Simulation summary

- amorphous Ga-Zn oxide (Ga:Zn = 1:5), Ga atom (bonded to 4 O; 2.46 Å from the defect) at interstitial H (charge +1; as a hydroxyl; nearest metals Zn at 2.4 Å, Ga at 2.5 Å, Zn at 2.6 Å, Ga at 2.6 Å and Zn at 2.8 Å): HSE06 on r2SCAN geometries (remark: such values missed their lab check; a learned potential made the glass) C_Q (e²qQ/h) of ⁷¹Ga 15.8 MHz
- amorphous In-Ga-Zn-O (In:Ga:Zn = 2:3:1), Ga atom (bonded to 4 O at 1.79 to 1.89 Å), defect-free, quenched sample 8: LAK on r2SCAN geometries (remark: such values missed their lab check; a learned potential made the glass) C_Q (e²qQ/h) of ⁷¹Ga 16.5 MHz
- amorphous Ga-Zn-O with Ga:Zn = 2:1, Ga atom (bonded to 4 O; 3.62 Å from the defect) at an O vacancy (charge +2; the missing O was bonded to 2 Ga and 1 Zn; nearest metals Zn at 1.7 Å, Ga at 2.2 Å, Ga at 2.6 Å, Ga at 3.1 Å and Zn at 3.1 Å): HSE06 on r2SCAN geometries (remark: such values missed their lab check; a learned potential made the glass; includes a lasting rearrangement of the glass) C_Q (e²qQ/h) of ⁷¹Ga -24.4 MHz
- amorphous In-Ga-O with In:Ga = 1:5, Ga atom (bonded to 5 O at 1.85 to 2.12 Å), defect-free, quenched sample 3: LAK on r2SCAN geometries (remark: such values missed their lab check; a learned potential made the glass; the sign means little, as η is near 1) C_Q (e²qQ/h) of ⁷¹Ga 16.6 MHz
- amorphous In-Ga-O with In:Ga = 1:2, Ga atom (bonded to 4 O; 3.65 Å from the defect) at interstitial H (charge +1; as a hydroxyl; nearest metals Ga at 2.4 Å, Ga at 2.4 Å, Ga at 3.0 Å, Ga at 3.1 Å and In at 3.4 Å): DFT (r2SCAN) (remark: such values missed their lab check; a learned potential made the glass) C_Q (e²qQ/h) of ⁷¹Ga -17.3 MHz, asymmetry ηQ of the quadrupole coupling tensor 0.57
- amorphous In-Ga-Zn-O (In:Ga:Zn = 3:2:1), Ga atom (bonded to 5 O; 2.56 Å from the defect) at interstitial H (charge -1; as a hydroxyl; nearest metals Ga at 2.6 Å, In at 2.7 Å, In at 2.8 Å, In at 3.0 Å and In at 3.4 Å): HSE06 on r2SCAN geometries (remark: such values missed their lab check; a learned potential made the glass; it may ionize in a larger cell; metals trap two of the electrons, and in HSE06 such forms are almost never as stable as charge +1) C_Q (e²qQ/h) of ⁷¹Ga -28.4 MHz
- amorphous In-Ga-Zn-O (In:Ga:Zn = 3:1:1), Ga atom (bonded to 4 O; 3.91 Å from the defect) at an O vacancy holding two H (charge 0; as two H on metals; the missing O was bonded to 3 In and 1 Zn; nearest metals In at 2.1 Å, In at 2.1 Å, Zn at 2.3 Å, In at 2.5 Å and Zn at 2.9 Å): HSE06 on r2SCAN geometries (remark: such values missed their lab check; a learned potential made the glass) C_Q (e²qQ/h) of ⁷¹Ga -8.4 MHz
- amorphous In-Ga-O with In:Ga = 2:1, Ga atom (bonded to 4 O; to 5 O without the defect; 2.43 Å from the defect) at interstitial H (charge -1; as a hydroxyl; nearest metals Ga at 2.4 Å, In at 2.5 Å, In at 2.6 Å, In at 2.6 Å and In at 2.9 Å): DFT (r2SCAN) (remark: such values missed their lab check; a learned potential made the glass; it may ionize in a larger cell; metals trap two of the electrons, and in HSE06 such forms are almost never as stable as charge +1) C_Q (e²qQ/h) of ⁷¹Ga -22.7 MHz, asymmetry ηQ of the quadrupole coupling tensor 0.39
- amorphous Ga-Zn oxide (Ga:Zn = 5:1), Ga atom (bonded to 5 O; to 4 O without the defect; 3.37 Å from the defect) at an O vacancy (charge +2; the missing O was bonded to 3 Ga; nearest metals Ga at 2.6 Å, Ga at 2.7 Å, Ga at 2.8 Å, Ga at 3.0 Å and Ga at 3.4 Å): DFT (r2SCAN) (remark: such values missed their lab check; a learned potential made the glass) C_Q (e²qQ/h) of ⁷¹Ga -16.1 MHz, asymmetry ηQ of the quadrupole coupling tensor 0.63
- amorphous In-Ga-Zn-O (In:Ga:Zn = 2:1:1), Ga atom (bonded to 5 O at 1.88 to 2.16 Å), defect-free, quenched sample 8: r2SCAN with semicore states (remark: such values missed their lab check; a learned potential made the glass) C_Q (e²qQ/h) of ⁷¹Ga 12.4 MHz
- amorphous In-Ga-Zn-O (In:Ga:Zn = 1:3:6), Ga atom (bonded to 4 O; 2.75 Å from the defect) at interstitial H (charge -1; as H on metal; nearest metals Zn at 1.7 Å, Ga at 1.9 Å, Ga at 2.8 Å, In at 2.8 Å and Zn at 2.9 Å): HSE06 on r2SCAN geometries (remark: such values missed their lab check; a learned potential made the glass; usually not the lowest form at this charge) C_Q (e²qQ/h) of ⁷¹Ga 21.6 MHz
- glassy Ga2O3, Ga atom (bonded to 4 O; 3.64 Å from the defect) at an O vacancy holding one H (charge +1; as H on metal; the missing O was bonded to 3 Ga; nearest metals Ga at 1.9 Å, Ga at 2.2 Å, Ga at 2.2 Å, Ga at 3.2 Å and Ga at 3.4 Å): LAK on r2SCAN geometries (remark: such values missed their lab check; a learned potential made the glass) C_Q (e²qQ/h) of ⁷¹Ga -17.5 MHz